First-principles data

Formula  System  Functional  Remark  Mean initial-state O 1s binding-energy shift (relative to the same atoms without the defect) [eV]
low-density amorphous InGaZnO4 (5.53 g/cm³)  13 O atoms (those within 4 Å of the defect) at an O vacancy (charge 0; the missing O was bonded to 2 In and 1 Zn; nearest metals In at 1.6 Å, In at 1.9 Å, Zn at 3.4 Å, Zn at 3.4 Å and Zn at 3.5 Å)  r2SCAN meta-GGA  not checked against measurements; a learned potential made the glass  0.11